First-principles data

compound, symmetry, system, method, remark, result
MoNiAl4, I4/mmm, -, EAM (force field), -, mean atomic volume 20 A^3/atom
SnGeSe4, C2/m, -, LDA, doubtful: it includes the strain energy of another functional's geometry, formation enthalpy -0.2 eV/atom
Cd4S3Se, P3m1, "S-site As (site 3 of 3), 1 of 12 replaced", PBEsol, -, a 4.169 Å; lattice parameter c 13.74 Å; avg. dopant–NN distance (4 neighbors) 2.577 Å; atomic volume change ΔΩ/Ω_0 0.617 %
CuO, P42/mmc, "O-site N, N doping level: 12.5%", PBE, -, mean density of states in a window of roughly ±0.4 eV centred on E_F 0.521 states/eV per atom
Ga3PAs2, I-4m2, "(100)-oriented surface, 5.9 Å thick film", r2SCAN+D3(BJ), doubtful: it includes the strain energy of another functional's geometry, surface energy γ 1.0 J/m²
ScIn2AlN4, P-42m, "In-site Cd, Cd doping level: 6.25%", HSE06, -, computed widest band gap in the vicinity of the Fermi level 1.563 eV; computed electronic gap between occupied and empty levels 0.474 eV; total magnetization of the cell 1 Bohr magnetons; largest local magnetic moment (spin contribution) 0.155 Bohr magnetons
In2TeSe, R3m, "sheet, thickness of 2 layers", PBE+D3, -, cleavage energy 0.3 J/m²
FeSb2, I4/mcm, -, PBEsol, -, a 6.279 Å; lattice parameter c 5.669 Å
LaRu2Al2B, P4/mmm, "Mn substituting for Ru, 1 in 8", PBE, doubtful: it includes the strain energy of another functional's geometry, substitutional energy 1.0 eV
Hf2Ta3NbN6, P-6m2, "W substituting for Nb, 1 in 4", PET-OMat-S (machine-learned potential), -, substitutional energy 2.0 eV
GeSiCSn, P3m1, "(11-20)-oriented surface, 7.5 Å thick film", PW91, -, CBM depth below vacuum 4.4 eV
TaVO5, P21/m, "(001)-oriented surface, 12.4 Å thick film", HSE06, -, computed lowest direct bandgap 2.181 eV